Calculated properties

Q: What does DFT-PBEsol give for polar orthorhombic Hf0.5Zr0.5O2 doped with 3.12% Sr (cation-site basis) with both compensating (1.56%) and uncompensated (1.56%) vacancies on the O sites (stress-free, one Zr16Hf15SrO62 SQS, monodomain, 1 = long axis, 3 = polarization direction with fluorite as the nonpolar reference) (remark: not checked against measurements)?
A: The piezoelectric modulus e33 is -0.99 C/m2, the piezoelectric modulus e31 is -0.85 C/m2, the piezoelectric modulus e32 is -1.15 C/m2, the piezoelectric modulus e15 is 0.05 C/m2 and the piezoelectric modulus e24 is 0.80 C/m2.

Task: estimate the transition-state theory on ωB97M-V//r2SCAN+rVV10 result for the reaction CH3* + H* → CH4(g) (recombinative desorption) at two bonded surface atoms (In-CH3 and P-H) on otherwise clean A-face InP(111) in the 2×2 reconstruction (1.80 nm² surface cell) (remark: r2SCAN+rVV10 missed its lab check on barriers; a higher saddle may lie on the way).
Answer: log10[k(400 °C)/s⁻¹] -1.2, log10[k(550 °C)/s⁻¹] 1.4 and log10[k(700 °C)/s⁻¹] 3.2

Task: estimate the DFT-r2SCAN result for an excess nitrogen atom in a-Ru37Ta37N26 (in one cell, at the most stable site, with nearby atoms Ru 2.00, Ta 2.04, Ta 2.05, Ta 2.06 Å away) (remark: a learned potential made the glass).
Answer: vibration frequency of the softest of the three nitrogen modes in a static host 483 cm-1, frozen-host N vibrational frequency ν2 (second of three in ascending order) 571 cm-1 and vibration frequency of the stiffest of the three nitrogen modes in a static host 634 cm-1

Q: What does DFT-r2SCAN give for an H that isn't a hydroxyl's at an O vacancy holding one H (charge 0; with one electron trapped on metals) in amorphous Ga-Zn oxide (Ga:Zn = 2:1) (remark: not checked against measurements; a learned potential made the glass; such forms are almost never the stable ones; some sites may ionize in a larger cell; some sites aren't minima in HSE06)?
A: The mean isotropic hyperfine coupling constant of ¹H over the 14 sites bonded to 1 Ga and 1 Zn is 55 MHz.

Q: What does DFT-r2SCAN give for the O atom (of those within 4 Å) whose 1s level changes most at interstitial H (charge -1) in amorphous indium gallium zinc oxide with an atomic ratio of In:Ga:Zn = 1:1:2 (remark: such values missed their lab check; a learned potential made the glass; some sites include a lasting rearrangement of the glass; most sites probably have a lower form)?
A: The mean magnitude of the ¹⁷O quadrupolar coupling constant C_Q over 33 sites is 3.50 MHz, the unsigned ¹⁷O QCC (C_Q), min. over 33 sites is 1.11 MHz, the upper end of the range of ¹⁷O C_Q magnitudes across 33 sites is 5.54 MHz, the SD (1σ) of abs(C_Q) for ¹⁷O over 33 sites is 1.27 MHz, the mean absolute ¹⁷O NQCC (C_Q) for the 4 sites with a first coordination shell of 2 In and 1 Ga is 4.25 MHz and the site-averaged ¹⁷O quadrupolar coupling magnitude abs(C_Q) over 3 sites bonded to 2 In, 1 Ga and 1 Zn is 2.34 MHz.

Q: What does DFT-r2SCAN give for an In atom (with a share of the trapped electrons; neighbours O at 2.11, 2.17, 2.40 and 2.42 Å; nearest metal Zn at 2.57 Å; 2.39 Å from the defect) at an O vacancy holding one H (charge -1; as H on metal; the missing O was bonded to 2 In and 2 Zn; nearest metals Zn at 1.7 Å, Zn at 1.9 Å, In at 2.4 Å, Zn at 2.5 Å and Ga at 3.2 Å) in amorphous In-Ga-Zn oxide (In:Ga:Zn = 3:1:1) (remark: such values missed their lab check, which had only other elements; a learned potential made the glass; it may ionize in a larger cell; metals trap two of the electrons, and in HSE06 such forms are almost never as stable as charge +1; includes a lasting rearrangement of the glass; the sign means little, as η is near 1)?
A: The ¹¹⁵In quadrupole coupling C_Q (eQV_zz/h) is 350 MHz and the EFG tensor asymmetry is 0.94.

Task: estimate the DFT-HSE06 result for a regular Si-Si bond with 2 added Cl in the interfacial region of nitrided SiO2 on Si(001) (at a depth of 1.2 Å in the Si from interface 1) (remark: one site in one model; one charge is only metastable; the defect moves or rebonds away from this site; this method missed its lab check).
Answer: defect level (+1/0) above EV of silicon -0.57 eV and defect level (0/-1) above EV of silicon 1.60 eV

Task: estimate the HSE06 ΔSCF on r2SCAN geometries result for an O atom (of a hydroxyl; neighbours In at 2.15 Å (which has 5 O), In at 2.17 Å (5 O), In at 2.52 Å (6 O); H at 0.989 Å; 0.99 Å from the defect) at an O vacancy holding two H (charge +2; as one H on metal and a hydroxyl; the missing O was bonded to 4 In; nearest metals In at 2.0 Å, In at 2.3 Å, In at 2.4 Å, In at 2.9 Å and In at 4.0 Å) in In2O3 (amorphous) (remark: a learned potential made the glass; without the cell's charged background, about 0.2 eV higher per unit of positive charge).
Answer: O 1s XPS binding energy shift vs. the mean over O atoms in the defect-free film 1.48 eV